DFT results

compound & space group & case & theory & result \\
\hline
Sr3CaHf4O12 & Pm & Fe on Hf's site, site 2c at 0.49 0.25 0.97 & r²SCAN with HSE06 band edges & transition level ε(-/0) measured from the VBM 1.94 eV; transition level ε(-/0) measured down from the CBM 3.97 eV; transition level ε(2-/-) measured from the VBM 4.17 eV; transition level ε(2-/-) measured down from the CBM 1.74 eV \\
CaAu2GeS4 & I222 & - & r²SCAN+rVV10 & absolute value of the nuclear quadrupole coupling constant of gold 632 MHz; Au NQR frequency ν_NQR (highest line) 316 MHz \\
Ba1 Bi1 I1 O2 & Cmcm, no. 63 & free holes & HSE06 with spin–orbit coupling & S at carrier concentration 1e+18 cm⁻³ and T = 900 K 808 μV K⁻¹; S at carrier concentration 1e+19 cm⁻³ and T = 900 K 610 μV K⁻¹; S at carrier concentration 1e+20 cm⁻³ and T = 900 K 412 μV K⁻¹; S at carrier concentration 1e+21 cm⁻³ and T = 900 K 224 μV K⁻¹ \\
Co1 Fe6 & R-3, no. 148 & - & DFT-r2SCAN & shear elastic modulus 60.3 GPa; elastic modulus 163 GPa; elastic anisotropy index Aᵁ 2.3 \\